DFT results

DFT-r2SCAN predicts that inverse perovskite SnNd₃N (remark: 4f moments left out) has a net spin moment of 0.0 μ_B/atom.
DFT-r2SCAN predicts that Ti₄TbN₆ (Cmcm, no. 63) has a volume per atom of 11 A^3/atom.
DFT-r2SCAN predicts that HfCoGa5 (P4/mmm) has a ρ of 8.88 g/cm^3, an energy relative to competing phases of -20 meV per atom, a cohesive energy of the solid of 3.96 eV per atom and a N(EF) of 0.32 per eV per atom.
DD-r²SCANH with spin-orbit coupling predicts that AuRb₃Ge₄ (Pmmn, no. 59) has a calculated Eg of 1.4 eV.
the RPA on formation and cohesion (on r²SCAN's orbitals) predicts that NiPbF₆ (R-3, no. 148) has a RPA atomization energy per atom of 3.44 eV per atom and a formation energy E_f at the RPA level of -1.99 eV per atom.
DFT-r2SCAN predicts that InTi₂C MAX phase has a ρ of 6.16 g/cm^3, an energy relative to competing phases of -42 meV per atom, a cohesive energy of the solid of 5.64 eV per atom and a N(EF) of 0.28 per eV per atom. When it is measured, the density is 6.2 g/cm³ (theoretical density from lattice parameters).
r²SCAN+rVV10 gives the (001) surface of Cs2AgNbS4 (Fddd) a surface formation energy of 0.2 J m-2.
DFT-r2SCAN gives Mn₃Ti (Cm, no. 8) a net spin moment of 0.0 μ_B/atom.
DFT-r2SCAN gives ZnMn₆GeN₂ (P4/mmm, no. 123) a formation energy from the elements of -0.4 eV per atom.
DFT-r2SCAN gives Al₃CoY₃ (C2/m, no. 12) a G of 38 GPa and a Young's modulus E of 96 GPa.
DFT-r2SCAN predicts that the (100) surface of AuBe (P213) has a surface formation energy of 1.1 J m-2.
HSE06 fit to orders, Monte Carlo predicts that orthorhombic VCaO₃ (transition: Néel) has a T_N (HSE06, fit to magnetic configurations) of 73 K.